Calculated properties

| Formula | Symmetry | Case | Theory | Result |
|---|---|---|---|---|
| Re₂SeTe₃ | P-1 | free-standing 2D crystal, 2 layers | LDA | electron affinity (EA) 4.17 eV |
| PtNi₇Ba₄P₁₂ | P-1 | - | PET-OMat-S (machine-learned potential) | V/N 20.5 Å3/atom |
| Mg4Au2Zn | R-3m | Al substituting for Zn, 1 in 7 | r2SCAN+SOC | near-Fermi-level density of states (DOS, window half-width ≈ 0.4 eV) 0.278 states/eV per atom |
| ZnPdYGe₂ | I-4m2 | Cu substitutional on Pd (Cu_Pd), 1 in 5 | r²SCAN | substitutional energy 1.04 eV |
| PdLi₂TeO₆ | R3 | Br substitutional on Te (Br_Te), 1 in 4 | r²SCAN | M_tot per cell 1 μ_B; largest single-site spin moment (m_max) 0.213 μ_B |
| FeRhCo2 | I-4m2 | Ni substituting for Rh, 1 in 8 | r²SCAN | near-Fermi-level density of states (DOS, window half-width ≈ 0.4 eV) 0.768 states/eV per atom; spin polarization ratio near the Fermi energy -60.37 %; M_tot per cell 60.75 μ_B; largest single-site spin moment (m_max) 3.086 μ_B |
| PdK₂Se₂ | C2/m | - | HSE | computed largest spacing between adjacent energy levels near the Fermi level 1.649 eV; computed HOMO-LUMO gap 1.649 eV |
| Au₄ScMg₂Sr | R-3m | neutral vacancy on the Mg sublattice (V_Mg), 32-atom cell, from the pure elements | PET-MAD-S 1.6 (machine-learned potential) | E_form 1.57 eV |
| AlRh₂Ta | I4/mmm | neutral Al-on-Rh antisite defect (Al_Rh), 32-atom cell | HSE | near-Fermi-level density of states (DOS, window half-width ≈ 0.4 eV) 0.337 states/eV per atom |
| Be2Ge2PAs3 | C2 | - | GGA-PBEsol | formation energy per atom -0.19 eV/atom |
| Al8AsSb7 | P3m1 | Se substituting for Sb (site 2 of 7), 1 in 21 | PET-OMAD-S (machine-learned potential) | substitutional energy -0.74 eV |
| Ba₃P₂S₈ | P-3m1 | - | PBE0-1/3 | median energy of optical transitions 9.260 eV |
| CrAl3 | P63/mmc | (0001) surface, 9.1 Å film | GGA-PBEsol | magnetic moment per atom 0.44 Bohr magnetons per atom |
| CrTiAs | P-62m | - | HSE | near-Fermi-level density of states (DOS, window half-width ≈ 0.2 eV) 0.314 states/eV per atom |
| Zn₅Pd | - | (010)-oriented film, about 12 Å thick, with Cd for the outermost Zn | HSE | computed E_gap 0.00 eV |
| Ag4Cu | Cmcm | - | r²SCAN | computed E_gap 0.00 eV |
| VAg₂KO₄ | I-42m | neutral vanadium-on-Ag antisite defect, 32-atom cell | DD-RSH-CAM | computed HOMO-LUMO gap 0.000 eV; M_tot per cell 4 μ_B; largest single-site spin moment (m_max) 1.639 μ_B |
| SrCa4O5 | C2/m | (010) surface, 5.1 Å film | HISS | computed E_gap 3.07 eV |
| SnErGe (001) | Cmcm | 4.0 Å film | GGA-PBEsol | work function Φ 3.74 eV |
| YGa6 | P4/nbm | neutral Ga interstitial, 28-atom cell | HSE | near-Fermi-level density of states (DOS, window half-width ≈ 0.4 eV) 0.202 states/eV per atom |
| Cd₃Mg₂S₄Se (11-20) | R3m | 6.2 Å film | r²SCAN | IP 6.17 eV |
| InAg₃ | Pmmn | - | TM | computed E_gap 0.00 eV |
| VTiZrN₃ | P3m1 | - | GGA-PBEsol | near-Fermi-level density of states (DOS, window half-width ≈ 0.4 eV) 0.547 states/eV per atom |
| Bi10Se3 | R-3m | - | r2SCAN+D3(BJ) | unit cell dimension a 4.401 Å; unit-cell edge length c 76.18 Å |